Computed values

Within r2SCAN, Ag2GaS3 in Imm2 is found to have a N_4d(EF) of Ag in states/(eV·Ag atom) of 0.40, a N_4s(EF) of Ga in states/(eV·Ga atom) of 0.003, a N_4p(EF) of Ga in states/(eV·Ga atom) of 0.025 and a N_3p(EF) of S in states/(eV·S atom) of 0.66.
Within r2SCAN+rVV10, La2GeI2 in #164 is found to have a valence-band separation Ev1 − Ev2 of 0.00 eV.
Within r2SCAN, ordered Y2Mg0.5Zn0.5 in #123 is found to have a logarithmic volume derivative of the magnetic moment of -0.10 and a hydrostatic bulk modulus of 46.4 GPa.
Within r2SCAN, W2OsB2 in #58 is found to have a 44 component of the elastic stiffness tensor in Voigt notation of 244 GPa, a 55 component of the elastic stiffness tensor in Voigt notation of 242 GPa and a 66 component of the elastic stiffness tensor in Voigt notation of 95.7 GPa.
Within r2SCAN, Ba3GaSn3 in C2/m is found to have an average Bader charge of Ba of 1.18 e, an average Bader charge of Ga of -0.42 e and an average Bader charge of Sn of -1.04 e.
NbO2 in #2 was studied in r2SCAN, where its 45 component of the elastic stiffness tensor in Voigt notation equals -44.9 GPa, its 46 component of the elastic stiffness tensor in Voigt notation equals -26.0 GPa and its 56 component of the elastic stiffness tensor in Voigt notation equals 12.2 GPa.
The 197Au Mössbauer spectrum of KAu in Pm-3m was studied in r2SCAN, where its Mössbauer quadrupole splitting of gold equals 0.00 mm/s.
Within r2SCAN, Na3Ca2NpS6 in C2/m is found to have a mh* (2° from c) of 2.9 m_e, an effective hole mass parallel to b of 8.4 m_e and a hole effective mass at 2° from the normal to the bc plane of 14 m_e.